Simulation summary

GW (G₀W₀@HSE06) gives AgMg2Ga2NOF12 (Cm) a calculated band gap of 6.45 eV.
r2SCAN predicts that HfTa2 (I4/mmm) has a calculated band gap of 0.00 eV.
r2SCAN gives W3SiN5 (C2/m) a calculated band gap of 0.00 eV.
r2SCAN predicts that SrLaCrRuO6 (P2) has a calculated band gap of 0.18 eV.
HSE06 gives GeSe (germanium monoselenide) (P2_13) a calculated band gap of 1.62 eV. In experiments on GeSe (orthorhombic, Pnma), the band gap is 1.16 eV.
HSE06 predicts that Ca5P3 (C2/m) has a calculated band gap of 0.00 eV.
DD-r2SCANH predicts that bridgmanite (magnesium metasilicate) has a calculated band gap of 9.97 eV. When MgSiO3 (enstatite, Pbca) is measured, the band gap is 8.8 eV (300 K, normal-incidence specular reflectance).
r2SCAN predicts that HgZn2O3 (C2/c) has a calculated band gap of 1.19 eV.